Computed values

Q: What does RPBE//r²SCAN+rVV10 give for a neutral B atom on Ga's site in clean (110)-oriented GaSb surface (surface supercell of 1.58 nm²) (remark: r2SCAN+rVV10 missed its lab check)?
A: The ΔE$_{seg}$(L6→L1, the top layer), negative for favourable segregation is 0.13 eV, the segregation energy from the 6th to the 2nd atomic layer, negative if favorable is -0.01 eV, the E(layer 3) − E(layer 6) is -0.09 eV and the segregation energy from the sixth to the fourth atomic layer, negative if favourable is -0.01 eV.

Q: What does HSE06-D3(BJ)//r²SCAN+rVV10 give for a neutral Be atom on Al's site in clean (110)-oriented AlAs surface (surface supercell of 1.36 nm²) (remark: r2SCAN+rVV10 missed its lab check; its electronic state is in doubt; may include the trapping of the dopant's carrier)?
A: The ΔE$_{seg}$(L6→L1, the top layer), negative for favourable segregation is -0.62 eV, the segregation energy from the 6th to the 2nd atomic layer, negative if favorable is -0.38 eV, the E(layer 3) − E(layer 6) is -0.07 eV and the segregation energy from the sixth to the fourth atomic layer, negative if favourable is -0.03 eV.

Q: What does ωB97M-V//r²SCAN+rVV10 give for a neutral B atom on In's site in clean InAs(110) (1.57 nm² cell) (remark: r2SCAN+rVV10 missed its lab check)?
A: The ΔE$_{seg}$(L6→L1, the top layer), negative for favourable segregation is -0.36 eV, the segregation energy from the 6th to the 2nd atomic layer, negative if favorable is -0.27 eV, the E(layer 3) − E(layer 6) is -0.09 eV and the segregation energy from the sixth to the fourth atomic layer, negative if favourable is -0.05 eV.

Task: estimate the HSE06-D3(BJ)//r²SCAN+rVV10 result for a neutral B atom on In's site in clean (10-10)-oriented InN surface (surface supercell of 1.61 nm²) (remark: r2SCAN+rVV10 missed its lab check).
Answer: ΔE$_{seg}$(L6→L1, the top layer), negative for favourable segregation -2.64 eV, segregation energy from the 6th to the 2nd atomic layer, negative if favorable -1.05 eV, E(layer 3) − E(layer 6) -0.24 eV and segregation energy from the sixth to the fourth atomic layer, negative if favourable -0.18 eV